Computed values

According to GGA-PBEsol, Ge2SiCAs4O2 (P1) (1/1 superlattice) has an avg. NN distance (C) of 1.353 Å.